ordered Mg0.25Zn0.75Se0.75Te0.25 [P3m1], neutral native magnesium interstitial (Mg_i), vs. pure elements, 32 atoms/cell / DFT-PBEsol / formation energy: 0.80 eV
In2Al5Sb7 [Imm2], neutral aluminum-on-indium antisite defect (Al_In), vs. pure elements, 28 atoms/cell / rMS-RPBEl (remark: doubtful: it includes the strain energy of another functional's geometry) / formation energy: -0.25 eV
W2Ir9Ni [P4/mmm], neutral iridium-on-nickel antisite defect (Ir_Ni), vs. pure elements, 48 atoms/cell / r2SCAN+rVV10 / formation energy: 0.18 eV
Zr6MnIn2 [P-62m], neutral indium-on-zirconium antisite defect (In_Zr) (14-fold site), vs. pure elements, 27 atoms/cell / DFT-PBEsol / formation energy: 0.11 eV
Zr5P2Se4 [C2/m], neutral vacant zirconium site (Va_Zr) (site 2 of 3), vs. pure elements, 33 atoms/cell / DFT (r2SCAN) (remark: doubtful: it includes the strain energy of another functional's geometry) / formation energy: 2.20 eV
HfPt3S3Se5 [Cm], neutral vacant sulfur site (Va_S) (site 3 of 3), vs. pure elements, 24 atoms/cell / r2SCAN+D3(BJ) / formation energy: 2.13 eV
Ag9Zn2Al [P4/mmm], neutral silver-on-zinc antisite defect (Ag_Zn), vs. pure elements, 24 atoms/cell / MACE-MPA-0 (machine-learned potential) / formation energy: 0.12 eV
La8As3Se5 [R-3m], neutral vacant selenium site (Va_Se) (site 1 of 3), vs. pure elements, 32 atoms/cell / SevenNet-0 (machine-learned potential) / formation energy: 4.79 eV
Pt3NiAl5 [P3m1], neutral native nickel interstitial (Ni_i), vs. pure elements, 36 atoms/cell / PET-OMat-S (machine-learned potential) / formation energy: -1.16 eV
W2MoCo3 [Pmm2], neutral vacant cobalt site (Va_Co) (next to 6 Co, 1 Mo and 5 W), vs. pure elements, 36 atoms/cell / DFT (r2SCAN) / formation energy: 1.58 eV
ordered In0.8Ga0.2P0.4Sb0.6 [P1], neutral vacant indium site (Va_In) (site 2 of 4), vs. pure elements, 30 atoms/cell / DFT (r2SCAN) (remark: doubtful) / formation energy: 3.51 eV
Y8GeAs3Te3 [R-3m], neutral carbon interstitial defect (C_i), vs. pure elements, 30 atoms/cell / PET-OMat-S (machine-learned potential) / formation energy: -0.33 eV
Hf2Pt2InBi [I-42d], neutral vacant hafnium site (Va_Hf), vs. pure elements, 24 atoms/cell / DFT (LDA) (remark: doubtful: it includes the strain energy of another functional's geometry) / formation energy: 3.69 eV
Y2AgSn [P4/mmm], neutral vacant yttrium site (Va_Y), vs. pure elements, 32 atoms/cell / MACE-MPA-0 (machine-learned potential) / formation energy: 1.66 eV
Sr2GeO4 [I4/mmm], neutral H interstitial, 35-atom cell, from the pure elements / DFT-PBEsol / formation energy: 1.83 eV
Li2PdBr6 [P-31m], neutral vacant lithium site (Va_Li), vs. pure elements, 27 atoms/cell / PET-OMat-S+D3(BJ) (machine-learned potential) / formation energy: 3.96 eV